Compound & Symmetry & System & Theory & Remark & Result \\
\hline
the reaction MoO2F* → MoO2* + F* on Mo(110) precovered with 16.9 Si per nm² & - & 1.12 nm² cell & r²SCAN+rVV10//rev-vdW-DF2 & the same calculation in rev-vdW-DF2 missed its lab check on clean surfaces' barriers; the surface itself rearranges; the layer rearranges into a higher form than its reference, and a lower one may exist; an adsorbed state may be short-lived; the barrier may be too high, as the path starts above the reactants' lowest state & activation barrier relative to the adsorbed reactant 0.88 eV \\
CHFCl + H⁻ channel of DEA to gaseous CH$_2$FCl & - & - & PBE0-D3(BJ)//ωB97X-D3(BJ) & not checked against measurements & 0 K thermochemical threshold energy 3.42 eV \\
clean Ru(0001) & - & band of the Mo-F stretch of F bonded to Mo (one mode per cell) at the reacting site after the step MoF6 → MoF5* + F*, 1.0 nm² cell & r²SCAN+rVV10 & the product may have lower forms & mean length of the bonds involved in the stretch 1.843 angstrom; axial component of the bond's Cartesian interatomic force constant 25.5 eV/Å² \\
isolated slab with 5 metal-atom layers built from bulk ferroelectric Pca21 HfO$_2$ in the (111) orientation & - & polar axis c, in-plane lattice relaxed, with areas as cut, bare & LDA on r²SCAN+rVV10 geometries & not checked against measurements & relative energy of the parent bulk polymorph, referenced to bulk monoclinic P21/c 48.6 meV per cation; vacuum level (VL) offset of the +P face with respect to the −P face -2.17 eV \\
gaseous HfCpCl2 & - & name: dichloro(cyclopentadienyl)hafnium & ωB97M-V//ωB97X-D3(BJ) & a ground state's spin is unsure & Hf 5d character of the excess-electron orbital in the relaxed anion 57 %; Hf 6s character of the excess-electron orbital in the relaxed anion 22 %; C 2p character of the excess-electron orbital in the relaxed anion 15 %; contribution from outside the free atoms' occupied shells to the extra electron's orbital in the optimised anion 5 %; rms radius of the anion orbital holding the extra electron after geometry relaxation 2.0 angstrom \\
the aqueous cleavage of the Sn-O bond of Sn(CH3)(OH)2-OSn(OH)2CH3 (a cluster model of a tin-oxo resist) by HO2⁻ (keeping its O-O bond) & - & 3 further explicit waters, etchant at 1 mol/L, a path on which the metal first binds the new group & ωB97M-V/SMD//B3LYP-D4 & this method missed its lab check; no saddle was found, so a constrained structure stands in for it; includes the metal's uptake of water; the metal may hold too few waters; forms with a further bridge, which can be much lower, were left out & Gibbs free energy of TS3 (Sn-O bond cleavage) relative to the separated reactants at 25 °C -11.8 kJ/mol \\
gaseous SiF(OMe)3 & - & name: fluorotrimethoxysilane & ωB97X-D3(BJ) & - & ZPVE 3.610 eV \\
the reaction SiCl3F* → SiCl3* + F* on Si-terminated tetragonal MoSi2(112) & - & - & RPBE//rev-vdW-DF2 & not checked against measurements & ΔE of reaction with adsorbates at infinite separation -1.16 eV \\
the gas-phase dissociative ionization e⁻ + Ge(OMe)3 → Ge(OMe)2 + OCH3⁺ (rearranged) + 2 e⁻ & - & - & ωB97M-V//ωB97X-D3(BJ) & not checked against measurements & 0 K thermochemical threshold energy 8.56 eV \\
WCl6 adsorbed on bare C54-TiSi2(001) & - & coverage 0.64 per nm², intact & r²SCAN+rVV10 & not checked against measurements; the thin slab distorts; the surface is metastable, as it has a lower form; at best metastable, as a reacted form is lower in r2SCAN+rVV10 & electronic adsorption energy ΔE$_{ads}$, exothermic negative -4.36 eV \\
alpha-aluminum oxide & R-3c & Al-site Y, charge +1, spin 1/2, about C1 symmetry, nucleus: Al with 6 O at 1.84 to 1.96 Å, 1.94 Å from the atom with the most spin & DD-PBE0 on HSE06 geometries & the isotropic part lacks core polarization & isotropic ²⁷Al HFCC -16.1 MHz; axial hyperfine coupling constant b of ²⁷Al with A∥ = a + 2b 1.75 MHz \\
O-deficient site (V_O) with 2 H added, close to the a-Al$_2$O$_3$/a-InGaZnO$_4$ interface & - & 6.6 Å into the amorphous InGaZnO4 from interface 2 & hybrid DFT (HSE06) & one site in one model; the passivant doesn't stay bonded at the defect & M$_{tot}$ (spin) for charge state +3 1 Bohr magnetons; largest atomic Hirshfeld spin population, on In, charge state +3 0.29 Bohr magnetons \\
amorphous In-Ga-Zn-O (In:Ga:Zn = 1:3:2) & - & O atom (bonded to 2 Ga and 1 Zn; 3.66 Å from the defect) at an O vacancy (charge 0; the missing O was bonded to 1 In, 1 Ga and 2 Zn; nearest metals Ga at 1.5 Å, Zn at 1.5 Å, Zn at 2.3 Å, In at 2.7 Å and Ga at 3.4 Å) & DFT (r2SCAN) & such values missed their lab check; a learned potential made the glass & ¹⁷O quadrupolar coupling constant C_Q 4.39 MHz; quadrupolar asymmetry parameter η$_Q$ 0.18 \\
bare bixbyite Y2O3(111) & - & reaction Y* + 3 HCl(g) + pyridine(g) → Y vacancy holding 3 H + YCl3(py)(g) (py = pyridine) at a top Y atom (originally bonded to 5 O), 1.94 nm² cell & HSE06-D3(BJ)//r²SCAN+rVV10 & not checked against measurements & ΔE$_{overall}$ per atom removed -1.84 eV \\
wurtzite cadmium sulphide & - & S-site P & hybrid DFT (HSE06) & a charge may not be stable; not checked against measurements & zero-phonon energy for electron capture at a centre of charge 0 1.42 eV; Franck–Condon shift for electron capture at charge 0 0.43 eV; average phonon energy for electron capture in charge state 0 26 meV; Huang–Rhys factor (lower bound) for electron capture in the 0 charge state 16.7; classical NMP barrier (e⁻ capture, initial charge state 0) 0.57 eV; emission peak energy for radiative electron capture in charge state 0 0.99 eV \\
silicon-rich hydrogenated amorphous silicon nitride (SiN:H) with 13% H (modelled as Si52N56H16) & - & reaction Si-N + HF → Si-F + H-N of one molecule with one Si-N bond, at one 1.71 Å bond picked as typical, with the attacked Si bonded to 1 H and 3 N, and the leaving N to 3 Si at angles of 115° and 118° to the bond & r²SCAN on r²SCAN+rVV10 geometries & the same calculation in r2SCAN+rVV10 missed its lab check on reaction energies; the glass is a bond-switching model; the attacked bond doesn't fully break & reaction energy ΔE referenced to the isolated molecule and the bare glass, negative if favorable 0.95 eV \\
unsupported ultrathin film of rutile-phase TiO$_2$ (P42/mnm) consisting of 6 cation planes parallel to (101) & - & 2×1 cell, with 5 HF taken up on each face per 50 Å² cell & PBEsol on r²SCAN+rVV10 geometries & not checked against measurements & surface energy σ (mean of both faces, relative to the crystal and free HF at 0 K) -1.1 J m-2; E$_{ads}$ per HF on the clean slab (negative if exothermic) -1.386 eV \\
non-crystalline InGaZnO$_4$ formed by cooling at 270 kelvin per picosecond & - & O atom (bonded to 1 Ga and 3 Zn; 2.76 Å from the defect) at interstitial H (charge -1; as H on metal; nearest metals Zn at 1.6 Å, In at 1.9 Å, Zn at 2.9 Å, In at 3.1 Å and Ga at 3.2 Å) & DFT (r2SCAN) & not checked against measurements; a learned potential made the glass; usually not the lowest form at this charge; without the cell's charged background, about 0.2 eV higher per unit of positive charge; with the core hole its sign may differ & O 1s XPS binding energy shift (initial-state approximation) referenced to the mean of all O sites in the defect-free film -0.03 eV; initial-state ΔBE(O 1s) vs. the same atom without the defect -0.24 eV \\
Sc(CH3NC(CH3)NCH2)Cp2 adsorbed on Sc/Si-terminated ScSi(010) (axes c < a < b) & - & - & rev-vdW-DF2 & the program warned about an electronic state & shortest Sc-Si distance (adsorbate Sc, surface Si) 2.73 angstrom; minimum Sc(ads)-Sc(surf) bond distance 3.35 angstrom; shortest C-Sc distance (adsorbate C, surface Sc) 2.33 angstrom; shortest N-Sc distance (adsorbate N, surface Sc) 2.25 angstrom; shortest H-Sc distance (adsorbate H, surface Sc) 2.27 angstrom; longest Sc–N bond in the adsorbed species 2.46 angstrom \\
adsorption of Pt(acac)2 on bare Cu(111) & - & coverage 0.67 per nm², intact & rev-vdW-DF2 & the same calculation in r2SCAN+rVV10 missed its lab check & electronic adsorption energy ΔE$_{ads}$, exothermic negative -1.54 eV \\
alpha-quartz SiO2 & P3221 & interstitial Si, net spin 0 μB at charge +4 and 1 μB at charge +3, in a metastable form at charge +3 & HISS & one charge is never the lowest (negative U); an unsure charge correction; such values missed their lab check & vertical absorption energy for exciting an electron from the defect at charge +3 to the conduction band 8.84 eV; vertical luminescence energy for valence-band hole capture, initial defect charge +3 0.14 eV \\
N-Si2 dangling bond near the polar GaN/Si$_3$N$_4$ interfaces & - & 3.3 Å into the amorphous Si3N4 from interface 2, the N face, (000-1), of GaN against Si3N4, total charge 0, reaction: N• + H2 → N-H + H & LC-ωPBE & one path at one site in one model; the released atom ends up bonded, not free; more than one step, with one saddle converged; not checked against measurements & apparent activation energy relative to the separated neutral dangling bond and gas-phase H$_2$ 0.90 eV \\
oxidation of the Ge–Ge bond in the germanium cluster model GeH(OH)$_2$–GeH$_3$ by HO$_2$⁻ in aqueous solution & - & 3 further explicit waters, etchant at 1 mol/L, multistep oxidation & PBE0-D3(BJ)/SMD//B3LYP-D4 & this method missed its lab check & Gibbs free energy of association of the separated reactants into the reactant complex at 25 °C 5.4 kJ/mol; ΔG‡(TS1) vs. separated reactants (Ge–O formation, 25 °C) 29.6 kJ/mol; Gibbs free energy of the intermediate (adduct) relative to the separated reactants at 25 °C 20.4 kJ/mol; Gibbs energy at 25 °C of the second activated complex (formation of Ge–O, scission of Ge–Ge and O–O, transfer of hydrogen) taking the separated reactants as zero 71.3 kJ/mol; Gibbs energy ΔG of the post-reactive complex relative to the reactants at infinite separation (25 °C) -354.3 kJ/mol \\
gaseous TaF5(NMe3)⁻ & - & doublet, anion of: pentafluoro(trimethylamine)tantalum & ωB97X-D3(BJ) & - & maximum F-Ta-N angle 175 degrees \\
gaseous triisopropoxyborane (B(OiPr)3) & - & C atom (bonded to H, O and 2 C; one of 3 alike), isolated molecule & HSE06 ΔSCF on r²SCAN+rVV10 geometries & - & C 1s core-electron binding energy (CEBE) relative to vacuum after calibration to a single measured line 291.97 eV; C 1s XPS peak shift in binding energy, referenced to C with 4 bonded H neighbours in CH$_4$ vapour 1.13 eV \\
tetragonal BaTiO3 & P4mm & As on Ba's site & DD-RSH-CAM & the perfect host is probably unstable at 0 K; a further charge may be stable & lowest charge state that is stable 0.00 e \\
Cl on S's site in free-standing monolayer WS2 (2H) under 4% biaxial tension & - & - & r²SCAN+rVV10 & depends on the cell's size; not checked against measurements & neutral formation energy from Cl$_2$ gas and α-S 1.13 eV \\
clean Rh(111) & - & N atom (bonded to N, and to Rh of the surface) of intact adsorbed N2, coverage 1.01 per nm² & r²SCAN+rVV10 & - & bonded N–N distance 1.11 angstrom; adsorbate–surface N–Rh bond length 1.92 angstrom; vertical position with respect to the top non-H surface atom prior to adsorption 2.1 angstrom \\
clean (110)-oriented RuAl surface & - & F atom (bonded to N; one of 3 alike) of intact adsorbed NF3, coverage 1.00 per nm² & RPBE ΔSCF on r²SCAN+rVV10 geometries & its lab check passed, but had no case like this; at best metastable, as a reacted form is lower & F 1s BE (vs. E$_F$, one-point calibration to experiment) 685.12 eV \\
wurtzite Al0.67Sc0.33N with Ga on 25% of the cation sites & - & stress-free, one quasi-random Al20Sc16Ga12N48 cell, single domain & DFT (r2SCAN) & not checked against measurements & elastic constant C$_{11}$ 301 GPa; elastic constant C$_{12}$ 144 GPa; elastic constant C$_{13}$ 127 GPa; elastic constant C$_{33}$ 224 GPa; elastic constant C$_{44}$ 92 GPa \\
Si(NH$_2$)$_2$(OH)-NHSiH$_3$ cluster model of silicon nitride at the third transition state of H$_3$PO$_4$-mediated Si–N bond hydrolysis in water & - & 3 further explicit waters, etchant at 1 mol/L, associative path; at this point: Si-O forms & B3LYP-D4/C-PCM & - & Si–N_LG distance (LG: leaving group) 1.717 angstrom; abs(ν$_{imag}$) 95 cm⁻¹; r(Si–O, forming) 2.879 angstrom; angle between the incoming and leaving groups at the reaction center 174 degrees \\
Mo on Al's site in a stack of amorphous Al2O3 between Mo(110) electrodes & - & 2.3 Å from the electrode's outer plane at interface 1, at a site bonded to 4 O, 8.9×10¹³ per cm² & DFT-PBEsol & one site in one model; the defect moves or rebonds away from this site; includes another atom's leaving its site; includes a wider rearrangement of the stack; not checked against measurements & formation energy at the electrode's Fermi level (against bcc Mo and fcc Al) 2.39 eV \\